Computed values

1. Ge3C2 [Imm2], neutral H interstitial, 30-atom cell: r2SCAN density of states within about 0.4 eV of the Fermi energy 0.077 states/eV per atom